When Hf1 Mn1 Rb1 S3 [Cmcm] is calculated with r2SCAN, the magnetisation μ0M is 0.33 T and the spin polarisation at the Fermi level is -100 %.
We ran r2SCAN+U+rVV10 on Cl1 Cs2 I5 V1 [Cm] and found that its magnetisation μ0M is 0.033 T and its spin polarisation at the Fermi level is 74 %.
We ran r2SCAN on Eu1 Nb2 O9 Ra3 [P-3m1] and found that its magnetisation μ0M is 0.35 T and its spin polarisation at the Fermi level is 98 %.
We ran r2SCAN on La2Ni8RhAl [Cmmm] and found that its magnetisation μ0M is 0.14 T and its spin polarisation at the Fermi level is -34 %.
When ordered W₀.₅Mo₀.₅Cr [P4/mmm] is calculated with r2SCAN, the magnetisation μ0M is 0.057 T and the spin polarisation at the Fermi level is -20 %.
We ran r2SCAN on Ag3 F6 Pd1 [P2₁/c] and found that its magnetisation μ0M is 0.081 T.
When Ga2 Mn1 Ti1 [P4/mmm] is calculated with r2SCAN, the magnetisation μ0M is 0.65 T and the spin polarisation at the Fermi level is -29 %.
We ran r2SCAN+U+rVV10 on Cs4KMn3Br12 [Im-3m] and found that its magnetisation μ0M is 0.25 T and its spin polarisation at the Fermi level is 100 %.
When Mn1 Ni3 S4 [P-43m] is calculated with r2SCAN, the magnetisation μ0M is 0.069 T and the spin polarisation at the Fermi level is -56 %.
When Br1 Cl6 Tc1 Tl2 [P1] is calculated with r2SCAN+rVV10, the magnetisation μ0M is 0.077 T.
When Rb4PbPa3O12 [Im-3m] is calculated with r2SCAN, the magnetisation μ0M is 0.035 T and the spin polarisation at the Fermi level is -77 %.
We ran r2SCAN on Bi1 Gd3 O14 Sn4 [R-3m] and found that its magnetisation μ0M is 0.28 T.
We ran r2SCAN+rVV10 on Pa2 Rb2 Te6 U1 [C2/m] and found that its magnetisation μ0M is 0.16 T and its spin polarisation at the Fermi level is 100 %.
We ran r2SCAN+rVV10 on K1 Mn1 Na1 Se3 [P-1] and found that its magnetisation μ0M is 0.23 T and its spin polarisation at the Fermi level is 100 %.
When Cl6 Mo1 Na2 [R-3] is calculated with r2SCAN+U+rVV10, the magnetisation μ0M is 0.11 T.
When Ru1 Sb2 Y6 [P-62m] is calculated with r2SCAN+rVV10, the magnetisation μ0M is 0.048 T and the spin polarisation at the Fermi level is 43 %.
When Cr3 F19 Sr5 [P1] is calculated with r2SCAN+U, the magnetisation μ0M is 0.28 T.
We ran r2SCAN on Cs1 Eu1 O8 S2 [P-3] and found that its magnetisation μ0M is 0.32 T.
When Si1 Sr2 Zn5 [Cmcm] is calculated with r2SCAN, the magnetisation μ0M is 0.025 T and the spin polarisation at the Fermi level is -1 %.
When Pd5 Pt5 Rh2 [C2/m] is calculated with r2SCAN, the magnetisation μ0M is 0.42 T and the spin polarisation at the Fermi level is -20 %.
We ran r2SCAN on Ni6CuAl [P4/mmm] and found that its magnetisation μ0M is 0.39 T and its spin polarisation at the Fermi level is -50 %.
We ran r2SCAN+rVV10 on O7 Pu1 Rb12 [R-3] and found that its magnetisation μ0M is 0.015 T and its spin polarisation at the Fermi level is -1 %.
We ran r2SCAN+U on Mn3Cr3Sn2O16 [Cm] and found that its magnetisation μ0M is 0.65 T.
We ran r2SCAN on B2 Eu1 Rh3 [P6/mmm] and found that its magnetisation μ0M is 1.01 T and its spin polarisation at the Fermi level is 41 %. In the lab, B2 Eu1 Rh3 (phase not stated) shows a saturation moment per atom of 0.0933 μB (ground state).
We ran r2SCAN+U on Ce1 Cs2 F6 Rb1 [P2₁/c] and found that its magnetisation μ0M is 0.049 T.
We ran r2SCAN on Li2Cr3PaN6 [C2/m] and found that its magnetisation μ0M is 0.10 T and its spin polarisation at the Fermi level is 70 %.
When Al1 Fe2 Ir1 [F-43m] is calculated with r2SCAN, the magnetisation μ0M is 1.26 T and the spin polarisation at the Fermi level is -53 %.
We ran r2SCAN on Al1 Ba1 Mg2 Pd1 [P4/mmm] and found that its magnetisation μ0M is 0.082 T and its spin polarisation at the Fermi level is 18 %.
We ran r2SCAN on Au2 Sr5 Zn1 [I4/mcm] and found that its magnetisation μ0M is 0.003 T and its spin polarisation at the Fermi level is -10 %.
When C1 Ge1 Mn3 [I4/mcm] is calculated with r2SCAN, the magnetisation μ0M is 0.21 T and the spin polarisation at the Fermi level is 30 %.
We ran r2SCAN on Ba1 Be1 S4 U1 [P2₁/m] and found that its magnetisation μ0M is 0.14 T.
When Ba2 Ca6 Ir1 [Fm-3m] is calculated with r2SCAN, the magnetisation μ0M is 0.036 T and the spin polarisation at the Fermi level is -17 %.